First-principles data

tetragonal MgSn5O6 (P4mm, No. 99), at 3 GPa by HSE06@PBE -> calculated min. direct gap 2.073 eV
monoclinic Pb3Sb2O8 (C2/m, No. 12) by hybrid DFT (HSE06) -> calculated min. direct gap 3.343 eV
BaCuBiS3 (P21/m), +0.75% uniaxial strain along [010] by r2SCAN+D3(BJ) -> calculated min. direct gap 1.118 eV
trigonal In5AlSb3As3 (P3m1, No. 156) by revPBE0 -> calculated min. direct gap 0.745 eV
wolframite InNbO4, uniaxial [010] strain of +0.5% by hybrid DFT (HSE06) -> calculated min. direct gap 4.926 eV, median photon energy hν for optical transitions 8.846 eV
orthorhombic SnAsSe (Pnna, No. 52), lattice fixed to that of GeAsSe by rev-vdW-DF2 -> calculated min. direct gap 0.988 eV
wolframite-type ScTaO4 (P2/c), +2.4% uniaxial strain along [010], other dimensions held by SCAN -> calculated min. direct gap 4.551 eV
C2N2 (Pbca), at 1 GPa by HSE06+D3 -> calculated min. direct gap 6.004 eV, harmonic mean of the directional hole effective masses 2.933 m_e
triclinic PdS2Br6 (P-1, No. 2), lattice fixed to that of PdS2Cl6 by hybrid DFT (HSE06) -> calculated min. direct gap 2.053 eV
rhombohedral Mg2LaTaO6 (R-3, No. 148), uniaxial [11-20] strain of +1% by hybrid DFT (HSE06) -> calculated min. direct gap 5.876 eV, strain energy 0.831 meV per atom, stress along the uniaxial loading direction (positive for tension) 2.273 GPa
double perovskite NaLa2TaO6, (100) plane strained biaxially by +2.4% by DFT (PBEsol) -> calculated min. direct gap 4.082 eV
hexagonal GaSeF (P63mc, No. 186) by hybrid DFT (HSE06) -> calculated min. direct gap 1.371 eV, harmonic mean of the directional hole effective masses 0.210 m_e
MgBePbSiAs4 (C2) by evGW0@r2SCAN -> calculated min. direct gap 0.719 eV
orthorhombic NaCuSe (Cmme, No. 67) by TM -> calculated min. direct gap 2.151 eV
rhombohedral AuVF6 (R-3, No. 148) by HSE12 -> calculated min. direct gap 2.509 eV
trigonal RbLiSiF6 (P312, No. 149) by evGW@r2SCAN -> calculated min. direct gap 12.88 eV